According to rev-vdW-DF2, SiOH* → OH* + Si* on Ru(10-15) has an O–Si distance in the transition state, breaking bond of 2.56 Å, a modulus of the imaginary harmonic frequency of the transition structure on a rigid slab of 180 cm⁻¹, a net QTAIM charge on the adsorbate in the transition state of -0.04 e and a zero-point energy correction to the forward activation energy of -0.03 eV. According to rev-vdW-DF2, the reaction SiO* → O* + Si* on Ir(211) (remark: the saddle has no imaginary mode on a rigid slab) has an O–Si distance in the transition state, breaking bond of 2.80 Å, a net QTAIM charge on the adsorbate in the transition state of 0.15 e and a zero-point energy correction to the forward activation energy of -0.03 eV. At the rev-vdW-DF2 level, the reaction SiCl2OC(CH3)(CHC(CH3)(O))* → acac* + SiCl2* on Si-terminated NiSi2(111) (acac: acetylacetonate) shows an O–Si distance in the transition state, breaking bond of 2.51 Å, a modulus of the imaginary harmonic frequency of the transition structure on a rigid slab of 50 cm⁻¹, a net QTAIM charge on the adsorbate in the transition state of -0.71 e and a zero-point energy correction to the forward activation energy of -0.03 eV.